double perovskite Ba2CoReO6
functional: r²SCAN+U
magnetisation: 0.18 T

RbSnBr2Cl in I4/mcm
functional: r²SCAN+rVV10
volume: 35.6 Å³/atom

Sc6RhBi2 in #189
functional: r2SCAN
electrons per atom (filled shells, Bi 6p): 4.0
band centre from the Fermi level (filled shells, Bi 6p): -3.28 eV

Fe2Ni2Pd2Pt in #12
functional: r2SCAN
mean Bader charge (Fe): 0.74 e
mean Bader charge (Ni): 0.05 e
mean Bader charge (Pd): -0.39 e
mean Bader charge (Pt): -0.81 e

BaSrSiO4 in #19
functional: r2SCAN
mean Bader charge (Ba): 1.59 e
mean Bader charge (Sr): 1.65 e
mean Bader charge (Si): 3.28 e
mean Bader charge (O): -1.63 e

KPdZrF7 in Pnna
functional: r2SCAN
electrons per atom (filled shells, F 2p): 5.6
band centre from the valence band top (filled shells, F 2p): -3.56 eV

Tl2ScInO6 in #146
functional: r²SCAN shifted to the HSE06 gap
refractive index at 589 nm (across c): 2.48
refractive index at 589 nm (along c): 2.34

HfCo5B2 in #71
functional: r2SCAN
states at Fermi level with spin-orbit coupling: 0.59 per eV per atom
cohesive energy with spin-orbit coupling: 5.44 eV/atom